At the r²SCAN with HSE06 band edges level, N vacancy in Ca4SiN4 (P21/c) (site 4e at 0.4 0.53 0.6, in the growth that favours it most) (remark: further charges may be stable) shows a formation energy in the +3 charge state with the Fermi level at the valence band maximum of -2.51 eV, a formation energy in the +2 charge state with the Fermi level at the valence band maximum of -2.15 eV and a formation energy in the +1 charge state with the Fermi level at the valence band maximum of -0.97 eV.
At the r²SCAN+rVV10 level, a (112) slab of LiNO3·3H2O (Cmcm) (O (out of NO3H) termination above H, NO2H (out of NO3H) and H) shows a shift of the outer O atoms toward the vacuum, relative to the slab midplane of -0.70 Å.